Calculated properties

formula, symmetry, theory, onset of direct absorption at 1 per μm [eV], calculated onset above band gap [eV], onset of direct absorption at 10 per μm [eV], direct absorption at 589 nm [per μm], efficiency of an ideal solar cell 0.5 μm thick by direct absorption [%]
Ba2NiF6, I4/mmm, r²SCAN+U shifted to the HSE06 gap, 6.26, 0.04, 6.31, 0.00, 0.0
Sn3(BF4)F5, P21/c, r²SCAN+rVV10 shifted to the HSE06 gap, 5.47, 0.07, 5.56, 0.00, 0.0
Rb2PoCl4, I4/mmm, r²SCAN+rVV10 shifted to the HSE06 gap, 3.19, 0.29, 5.08, 0.00, 2.2
C₁₃H₁₄N₆O₆, P1̄, r²SCAN+rVV10 shifted to the HSE06 gap, 4.14, 0.02, 4.57, 0.00, 0.0
Ag₂SnF₆, P4₂/mnm, r²SCAN shifted to the HSE06 gap, 3.80, 0.56, 5.70, 0.00, 0.5
NiAu₂F₈, C2, r²SCAN+U+rVV10 shifted to the HSE06 gap, 4.02, 0.11, 4.64, 0.00, 0.0
Rb₂SrZn₂O₄, C2/m, r²SCAN shifted to the HSE06 gap, 3.41, 0.09, 4.49, 0.00, 1.7
Rb₃AcBi₂O₆, P3̄m1, r²SCAN shifted to the HSE06 gap, 4.27, 0.26, 4.32, 0.00, 0.0
Mg₂Al₄Si₅O₁₈, Cccm, r²SCAN shifted to the HSE06 gap, 7.84, 1.12, 8.57, 0.00, 0.0
Tl₂Mn₃F₈, C2/m, r²SCAN+U shifted to the HSE06 gap, 4.63, 0.38, 6.13, 0.00, 0.0
Eu(SH)Br, P6₃mc, r²SCAN+rVV10 shifted to the HSE06 gap, 2.90, 0.08, 3.14, 0.00, 5.6
Ra₂IBrF₂, P4mm, r²SCAN shifted to the HSE06 gap with spin–orbit coupling, 5.51, 0.21, 6.40, 0.00, 0.0
CaAl₂(CO₃)₂(OH)₄·4H₂O, P1̄, r²SCAN+rVV10 shifted to the HSE06 gap, 7.92, 0.66, 8.57, 0.00, 0.0
CsCdPdF₅, Imma, r²SCAN shifted to the HSE06 gap, 4.32, 1.24, 6.08, 0.00, 1.0
Bi₂ZnSnO₆, P2₁/c, r²SCAN shifted to the HSE06 gap with spin–orbit coupling, 3.66, 0.10, 3.75, 0.00, 0.7
BaAgB₉O₁₅, R3c, r²SCAN shifted to the HSE06 gap, 6.32, 0.50, 8.14, 0.00, 0.0
Cs2CaVBr6, R-3m, r²SCAN+U+rVV10 shifted to the HSE06 gap, 4.94, 0.81, 5.85, 0.00, 0.0
Mg₃Sn₂O₇, Cmc2₁, r²SCAN shifted to the HSE06 gap, 4.33, 0.09, 5.13, 0.00, 0.0
C5H7Cl2N5O, Pnma, r²SCAN+rVV10 shifted to the HSE06 gap, 4.52, 0.08, 4.57, 0.00, 0.0
C₇H₁₅BF₃N₃O₃S, P1̄, r²SCAN+rVV10 shifted to the HSE06 gap, 6.16, 0.01, 6.17, 0.00, 0.0
KAsP₂O₈, P3̄, r²SCAN shifted to the HSE06 gap, 5.79, 0.30, 5.93, 0.00, 0.0
Na₂V₃Br₈, R3̄m, r²SCAN+U+rVV10 shifted to the HSE06 gap, 4.23, 0.22, 5.51, 0.00, 0.0
C22H14F2, P-1, r²SCAN+rVV10 shifted to the HSE06 gap, 3.85, 0.07, 3.87, 0.00, 0.2
C12H24CaCl2N6O7, C2, r²SCAN+rVV10 shifted to the HSE06 gap, 5.85, 0.05, 5.85, 0.00, 0.0